CaCo2Si2 [#139]; PBEsol; formation energy: -0.68 eV/atom